Computed values

According to hybrid DFT (HSE06), a Si dangling bond (backed by two Si and one O) near the interface of HfO2/SiO2 on Si(001) (0.5 Å into the Si from interface 4, the lower (001) face of Si against SiO2, total charge 0, reaction: Si• + H2O → Si-OH + H) (remark: one path at one site in one model; the released atom ends up bonded, not free; not checked against measurements) has a reverse barrier of 1.61 eV.
At the DFT-PBEsol level, ZrO2 in the polar orthorhombic Pca2_1 structure with La replacing 6.25% and Y replacing 6.25% of the cations, charge-balanced by vacancies on 3.12% of the O sites (stress-free, one quasi-random Zr28La2Y2O62 cell, single domain, axis 1 the long one and 3 along the polarization as counted from fluorite) (remark: not checked against measurements; the polar phase is strongly distorted; functionals disagree widely) shows a d33 of 1.7 pm/V and a clamped-film piezoelectric coefficient d33,f along c of 2.09 pm/V.
At the PBEsol ΔSCF on r²SCAN+rVV10 geometries level, a Cl atom (in Cl3Ti; bonded to Ti) of the adsorbed product of the step TiCl4 → TiCl3* + Cl* on adsorbate-free Rh (111) facet (coverage 1.01 per nm²) (remark: its lab check passed, but had no case like this; the product may have lower forms) shows a Cl 2p3/2 binding energy (referenced to the Fermi level, calibrated to one measured line) of 197.99 eV.
According to HSE06 on r²SCAN geometries, an H atom (of a hydroxyl; nearest O at 0.996 and 1.78 Å; its O has In at 2.24 Å (which has 6 O), In at 2.26 Å (6 O), In at 2.27 Å (6 O)) at interstitial H (charge -1; as a hydroxyl; nearest metals In at 2.9 Å, In at 2.9 Å, In at 2.9 Å, In at 3.0 Å and In at 3.0 Å) in amorphous In2O3 (remark: such values missed their lab check, which had only other elements; a learned potential made the glass; it may ionize in a larger cell; metals trap two of the electrons, and in HSE06 such forms are almost never as stable as charge +1; includes a lasting rearrangement of the glass) has a ²H QCC (C_Q) of 0.207 MHz and an EFG asymmetry parameter η of 0.01.
According to r²SCAN+rVV10//rev-vdW-DF2, CoF2 (space group P42/mnm) (remark: not checked against measurements; open d shells are described poorly without a U) has a harmonic formation free energy at 200 °C relative to solid Co and gaseous F2 at 1 bar of -2.040 eV/atom, a harmonic formation free energy at 300 °C relative to solid Co and gaseous F2 at 1 bar of -1.989 eV/atom and a harmonic formation free energy at 400 °C relative to solid Co and gaseous F2 at 1 bar of -1.938 eV/atom.
At the optB88-vdW//rev-vdW-DF2 level, the reaction Si2H6* → SiH3SiH2* + H* on Si-terminated C54-TiSi2(111) precovered with 10.3 Cl per nm² (1.36 nm² cell) (remark: the same calculation in rev-vdW-DF2 missed its lab check on clean surfaces' barriers; the surface itself rearranges; the layer rearranges into a lower form than its reference; an adsorbed state may be short-lived; the layer rearranges into a higher form than its reference, and a lower one may exist; the layer has a lower arrangement that the search missed; the barrier may be too high, as the path starts above the reactants' lowest state; counts from the reactant's rearranged layer; the top may be too high, as its layer is in a higher form than the reactant's; may include a further rebuilding of the surface) shows a reverse Ea relative to isolated adsorbed products of 1.93 eV.
According to DFT (r2SCAN), an O atom (bonded to 2 In and 1 Zn; 2.91 Å from the defect) at interstitial H (charge -1; as a hydroxyl; nearest metals Zn at 2.3 Å, Zn at 2.4 Å, In at 2.7 Å, In at 2.7 Å and In at 3.1 Å) in amorphous phase of In-Ga-Zn-O with 5:1:6 cation stoichiometry (remark: not checked against measurements; a learned potential made the glass; metals trap two of the electrons, and in HSE06 such forms are almost never as stable as charge +1; includes a lasting rearrangement of the glass; without the cell's charged background, about 0.2 eV higher per unit of positive charge; with the core hole its sign may differ) has an O 1s XPS binding energy shift (initial-state approximation) referenced to the mean of all O sites in the defect-free film of -0.44 eV and an initial-state O 1s core-level shift (CLS) from the same atom's binding energy in the pristine structure of 0.02 eV.
At the DFT (r2SCAN) level, P at the Si position paired with Sn at the Si position in α-quartz SiO2 (charge +1) shows a Bader charge on a single O atom at 0.7 Å from the defect centre of -1.45 e, a Bader charge on a single O atom at 2.2 Å from the defect centre of -1.58 e, a Bader charge on a single O atom at 2.4 Å from the defect centre of -1.41 e, a Bader charge on a single O atom at 2.7 Å from the defect centre of -1.57 e, a Bader charge on a single O atom at 2.8 Å from the defect centre of -1.57 e and a Bader charge on a single O atom at 2.9 Å from the defect centre of -1.41 e.
At the DFT (r2SCAN) level, a Zn atom (bonded to 5 O; 3.73 Å from the defect) at an O vacancy (charge 0; the missing O was bonded to 1 In and 2 Ga; nearest metals Ga at 1.7 Å, In at 2.0 Å, Ga at 2.1 Å, Ga at 3.0 Å and Zn at 3.3 Å) in a-InGaZnO4 obtained at a quenching rate of 270 K ps⁻¹ (remark: not checked against measurements; a learned potential made the glass; with the core hole its sign may differ) shows a Zn 1s XPS binding energy shift (initial-state approximation) referenced to the mean of all Zn sites in the defect-free film of -0.27 eV and an initial-state Zn 1s core-level shift (CLS) from the same atom's binding energy in the pristine structure of -0.22 eV.
At the ωB97M-V//ωB97X-D3(BJ) level, neutral loss of SH on electron ionization of gaseous As(SH)2 (products: As(SH)⁺ + SH + 2 e⁻) (remark: not checked against measurements) shows a thermochemical threshold at 0 K of 10.66 eV.
According to r²SCAN+rVV10, Ni(acac)2 adsorbed on bare NiSi(010), in the setting Pnma, whose b is the shortest axis (coverage 0.44 per nm², intact) (remark: the thin slab distorts; the surface is metastable, as it has a lower form) has a slab deformation energy of 0.51 eV, a ΔE_def of the adsorbate of 3.63 eV, an interaction energy of the strained adsorbate and surface in the distortion/interaction analysis of -7.53 eV and a non-local van der Waals contribution to the adsorption energy of -1.07 eV.
According to DFT-PBEsol, titanium on the molybdenum site at a pure edge dislocation with Burgers vector along ⟨100⟩ in cubic Mo (space group Im-3m) (Burgers vector ⟨100⟩, line along ⟨011⟩, glide plane (011), one defect per 8.9 Å of line) has a Ti nearest-neighbour distance at the dislocation core of 2.51 Å, a Löwdin charge on Ti at the dislocation core of 0.36 e, a distance of the lowest-energy site from the dislocation core centre of 1.6 Å and a percentage excess in Voronoi volume at its preferred site in the pristine core of 23.7 %.
According to harmonic transition-state theory on RPBE//rev-vdW-DF2, the dissociation of adsorbed CHCHC(CHC)CHC into adsorbed CCHC(CHC)CHC and H on Ni(111) has a log10 kf(200 °C) in s⁻¹ of 7.3, a log10 kf(300 °C) in s⁻¹ of 8.3, a log10 kf(400 °C) in s⁻¹ of 9.1 and a log10 of the reverse rate constant in s⁻¹ at 300 °C, per site at unit coverages of 8.2.
At the CCSD(T)//ωB97X-D3(BJ) level, the gas-phase dissociation acnac → CH3NCCHC(O)CH3 + CH3 (parent molecule: the neutral radical of the 4-methylamino-3-penten-2-onato ligand) (remark: not checked against measurements) shows a BDE(0 K) of 1.59 eV.
At the hybrid DFT (HSE06) level, Pb at the Ga position in alpha-GaN (with the pure elements as reservoirs) (remark: not checked against measurements) shows a formation energy (EF = Eg/2) of 3.78 eV, a preferred defect charge q with the electron chemical potential at mid-gap of 1 e and a formation energy at the VBM for charge state +1 of 2.17 eV.
At the r²SCAN+rVV10 level, one Kr atom in a-SiO2 with OH:Si = 1:6 (Si36O75H6 cell) (at one cell's lowest site, centred 3.53 Å from the nearest atom of the undisturbed glass, closest contact Kr to O 3.55 Å) (remark: not checked against measurements; the glass is a bond-switching model) shows a solution energy (relative to the free gas, negative if bound) of -0.34 eV and a ZPE correction to E_sol of 0.01 eV.
At the HSE06 on r²SCAN geometries level, an O atom (bonded to 2 In and 1 Ga at 1.88 to 2.24 Å) in a-InGaO (In:Ga = 3:1) (defect-free, quenched sample 3) (remark: such values missed their lab check; a learned potential made the glass) shows a NQCC C_Q for ¹⁷O of 3.52 MHz.
At the r²SCAN ΔSCF on r²SCAN+rVV10 geometries level, a Co atom (bonded to 7 C, and to Si of the surface) of intact adsorbed CoCp(CO)2 on CoSi2(111) (bare, Si-Co-Si termination) (coverage 0.91 per nm²) (remark: not checked against measurements; partly dissociated, with a bond stretched by over 18%; less sure for a transition metal in a compound) shows a core-level Co 2p3/2 binding-energy shift (relative to Co bonded to 7 C in gaseous CoCp(CO)2, after adding the adsorbate-free surface's work function) of -1.56 eV, an initial-state part of the Co 2p3/2 shift (relative to Co bonded to 7 C in gaseous CoCp(CO)2, after adding the adsorbate-free surface's work function) of 1.55 eV and a final-state (screening) part of the Co 2p3/2 shift (relative to Co bonded to 7 C in gaseous CoCp(CO)2, after adding the adsorbate-free surface's work function) of -3.11 eV.
At the B2GP-PLYP-D3(BJ)//ωB97X-D3(BJ) level, the gas-phase dissociative ionization e⁻ + TiCl2(OEt) → TiCl2 + OEt⁺ (rearranged) + 2 e⁻ (remark: not checked against measurements) shows a thermochemical threshold at 0 K of 10.91 eV.
According to transition-state theory on r²SCAN+rVV10, the reaction N-H* + MoO2Cl2 → N-MoO2Cl* + HCl at a full inhibitor layer of benzoic acid (bound by PhCOOH + NH2* → C7H5O2* + NH3; 4.3 per nm²), less one molecule per cell, on a-Si3N4 slab terminated by NH2 (4.3 nm⁻²) and NH (4.3 nm⁻²) (1.16 nm² cell, gas at 10 Pa) (remark: not checked against measurements; an unconfirmed saddle; its edge-sharing tetrahedra may be unusually reactive; one patch of a glass that a learned potential made; the slab has a lower form; with estimated vibrations) has an Arrhenius activation energy of the surface reaction starting from the adsorbed state at 400 °C of 1.01 eV, a log10(A / s⁻¹) for the reaction from the adsorbed state at 400 °C of 12.0, a base-10 logarithm of the unimolecular rate constant from the adsorbed state in s⁻¹ at 400 °C of 4.4, a log10 of the rate constant of the reverse reaction in s⁻¹ at 400 °C of 10.9 and a log10 of the probability of reaction per gas-surface collision at 400 °C of -8.4.
According to harmonic transition-state theory on r²SCAN+rVV10//rev-vdW-DF2, the dissociation step *CH2C(O)CC(CH)O → *CH2C(O)CCO + *CH on the (211) facet of Ir (remark: the same calculation in rev-vdW-DF2 missed its lab check on barriers) has a log10 kf(200 °C) in s⁻¹ of -0.2, a log10 kf(300 °C) in s⁻¹ of 2.3, a log10 kf(400 °C) in s⁻¹ of 4.1 and a log10 of the reverse rate constant in s⁻¹ at 300 °C, per site at unit coverages of 0.7.
At the HSE06-D3(BJ)//r²SCAN+rVV10 level, the reaction O-H* + Hf(NMe2)4 → O-Hf(NMe2)3* + HNMe2 (Hf(NMe2)4 = tetrakis(dimethylamido)hafnium) at a full inhibitor layer of acetylacetone (enol) (bound by Hacac + OH* → C5H7O2* + H2O; 3.6 per nm²), less one molecule per cell, on non-crystalline Al2O3 with 7.2 surface OH groups per square nanometer (1.11 nm² cell) (remark: not checked against measurements; one patch of a glass that a learned potential made; the slab has a lower form) shows a ΔE_rxn (separated reactants → adsorbed products) of 0.47 eV.
According to hybrid DFT (HSE06), Si:HfO2, tetragonal P42/nmc, 6.25% cation-site substitution with 3.12% O-site vacancies that are not charge-compensated (stress-free, one quasi-random Hf30Si2O62 cell) (remark: not checked against measurements; the tetragonal cell is distorted, and is tetragonal only on average) has a calculated band gap (counting any defect levels) of 1.9 eV.
According to scalar-relativistic LDA, the F + Re system (two neutral atoms in free space) (lowest electronic state found, head-on collision, by centre-of-mass energy) (remark: not checked against measurements; lacks spin-orbit coupling, which matters here) has a classical turning point at 1 eV of 1.394 Å, a classical turning point at 3 eV of 1.348 Å, a classical turning point at 10 eV of 1.242 Å, a classical turning point at 30 eV of 1.093 Å and a classical turning point at 100 eV of 0.886 Å.
According to DFT (r2SCAN), one N atom captured by the Al monovacancy in cubic Al2Pt (space group Fm-3m) (N next to 4 Al, one Pt atom moved from its own site to a site of Al) (remark: rough, from a coarse k-mesh) has a defect relaxation volume of -11.8 Å³.
According to G₀W₀@r²SCAN + r²SCAN relaxation energies, Cu at the Sc position in C-type Sc2O3 (on the 8a site with 6 O neighbours at a mean 2.12 Å) (remark: less sure for a partly filled d or f shell; the host's gap may be too narrow; not converged with the cell's size; not checked against measurements) has a (1−/2−) charge transition level above the VBM of 4.61 eV.
According to LAK with a full core hole on r²SCAN geometries, an O atom (neighbours In at 2.06 Å (which has 6 O), In at 2.07 Å (5 O), In at 2.08 Å (5 O)) in amorphous phase of In-Ga-Zn-O with 5:1:3 cation stoichiometry (defect-free, quenched sample 3, 1 eV broadening, energy scale calibrated to ZnO's measured peak) (remark: not checked against measurements; a learned potential made the glass) has an O K-edge XAS peak cross-section (1st of 4 peaks) of 0.72 Mb, a cross section at the 2nd of 4 maxima in the O K-edge NEXAFS of 0.88 Mb, an O K-edge absorption cross section at the 3rd of 4 peaks of 0.86 Mb and a photoabsorption cross-section σ at O K-edge peak 4 of 4 of 0.64 Mb.
At the DFT (r2SCAN) level, an O atom (bonded to 2 In and 1 Zn; 2.99 Å from the defect) at an O vacancy holding one H (charge -1; as H on metal; the missing O was bonded to 1 In, 1 Ga and 2 Zn; nearest metals In at 1.4 Å, In at 2.1 Å, In at 2.1 Å, Zn at 3.0 Å and Ga at 3.4 Å) in amorphous phase of In-Ga-Zn-O with 4:2:3 cation stoichiometry (remark: such values missed their lab check; a learned potential made the glass; metals trap two of the electrons, and in HSE06 such forms are almost never as stable as charge +1) shows a NQCC C_Q for ¹⁷O of 6.26 MHz and an EFG asymmetry parameter η of 0.34.
According to transition-state theory on r²SCAN+rVV10, the reaction O-H* + MoCl5 → O-MoCl4* + HCl at a full inhibitor layer of butanethiol (bound by BuSH + OH* → C4H9S* + H2O; 5.6 per nm²), less one molecule per cell, on Cu2O(100) with bridging OH at an areal density of 5.6/nm², standing in for copper's native oxide (1.43 nm² cell, gas at 10 Pa) (remark: not checked against measurements; with estimated vibrations) has a log10 of the site-normalized net reaction rate in s⁻¹ at 250 °C, with competing channels neglected of 2.4, a log10 of the site-normalized net reaction rate in s⁻¹ at 400 °C, with competing channels neglected of 3.3 and a log10 of the site-normalized net reaction rate in s⁻¹ at 550 °C, with competing channels neglected of 2.6.
At the rev-vdW-DF2 level, W in place of one Ti atom 2.2 Å below the TiN(100) surface (remark: this method missed its lab check on pure metals) shows a W_Ti defect formation energy with chemical potentials from solid W and solid Ti of 3.40 eV and a ΔE_seg (this site minus the equivalent site at 4.2 Å depth) of -0.16 eV.
According to CCSD(T)//ωB97X-D3(BJ), the gas-phase dissociative electron attachment e⁻ + AsEt → As + C2H5⁻ (remark: not checked against measurements) has a thermochemical threshold at 0 K of 2.37 eV.
At the HSE06 + transition-state theory with a kT/h prefactor level, an O vacancy near the interface of SiO2 on a Si0.75Ge0.25(001) layer strained to the Si lattice (5.7 Å into the amorphous SiO2 from interface 1, total charge 0, reaction: Si-Si + H2 → Si-H + H-Si) (remark: one path at one site in one model; not checked against measurements) shows a log10 of the zero-point-energy-corrected forward reaction frequency in Hz (s⁻¹) at 125 °C of -8.2, a log10 of the zero-point-energy-corrected forward reaction frequency in Hz (s⁻¹) at 400 °C of 0.7, a log10(k_rev/s⁻¹) with zero-point energy correction at 125 °C of -30.6 and a log10(k_rev/s⁻¹) with zero-point energy correction at 400 °C of -12.6.